## TaAsP (0 0 1) surface (P2/m), 12.0 Å thick layer
SevenNet-l3i5 (machine-learned potential) results
surface energy σ: 1.95 J/m^2

## gallium aluminum arsenide GaAl4As5 (R3m), (11-20) face, 6.1 Å thick layer
PBE results
surface energy σ: 0.72 J/m^2

## B2 ScAl (Pm-3m), (110) surface, 16.6 Å film
WC results
remark: doubtful: it includes the strain energy of another functional's geometry
surface energy σ: 1.44 J/m^2

## scandium vanadium germanide ScVGe4 (F222), (1 1 0) face, 6.6 Å thick layer
LDA results
remark: doubtful: it includes the strain energy of another functional's geometry
surface energy σ: 1.38 J/m^2

## In3AlGa2P3As3 (Cm), (010) surface, 18.3 Å film
PBE results
remark: doubtful: it includes the strain energy of another functional's geometry
surface energy σ: 0.40 J/m^2

## tungsten molybdenum silicide W2MoSi6 (C222), (0 0 1) face, 19.8 Å thick layer
AM05 results
remark: doubtful: it includes the strain energy of another functional's geometry
surface energy σ: 2.28 J/m^2

## Fe4Ni intermetallic (Fmmm), (0 1 0) face, 4.0 Å thick layer
PBE results
surface energy σ: 2.25 J/m^2

## tungsten manganese boride WMn2B4 (Immm), (0 1 0) face, 7.7 Å thick layer
r²SCAN results
remark: doubtful: it includes the strain energy of another functional's geometry
surface energy σ: 3.08 J/m^2